At the RPBE//rev-vdW-DF2 level, the reaction TiCpCl2* → TiCl2* + (Cp)* on Si-terminated C49-TiSi2(021) (axes a < c < b) (remark: this method puts whole depositions too far uphill; the surface itself rearranges) shows a reaction energy with each species adsorbed separately of 1.03 eV.
According to r2SCAN+rVV10, a free-standing (101) slab of tetragonal (P42/nmc) ZrO2 with 5 cation layers ((a, b, c) = (3.6, 3.6, 5.2) Å for indexing, 2:1 F-for-O exchange on both faces, 2 O replaced per face per 45 Å² cell) (remark: not checked against measurements) has an effective coordination number (ECN) in cation layer 1 from the surface, top and bottom averaged of 5.4, an effective coordination number (ECN) in cation layer 2 from the surface, top and bottom averaged of 6.3 and an effective coordination number (ECN) in cation layer 3 from the surface, top and bottom averaged of 6.4.